{"compound": "HfZrO₄ (HZO)", "space_group": "Pc", "system": "complex of C replacing O and C replacing O, polar orthorhombic phase, Hf and Zr in alternate (001) planes, charge +1, spin 1/2, on the O site with 2 Hf and 2 Zr at a mean 2.19 Å and the O site with 2 Hf and 2 Zr at a mean 2.19 Å, about C1 symmetry, nucleus: Zr with 6 O at 1.97 to 2.43 Å and 2 C at 2.28 to 2.32 Å, 2.28 Å from the atom with the most spin", "method": "PBEsol on HSE06 geometries", "remark": "hardly checked against measurements for such a metal; this charge is never the stable one; much of the isotropic part may be the PAW potential's error; the isotropic part is numerically unsure by about 3 MHz; the orbital term is left out, and may be large; the isotropic part lacks core polarization", "isotropic ⁹¹Zr HFCC [MHz]": 20.4}